Simulation summary

PBE predicts that a (110)-oriented film of ZrSnS4 (film thickness ~8 Å, {100}-oriented with respect to the parent cubic axes, Te in place of the outermost S) has an ionization potential of 5.58 eV.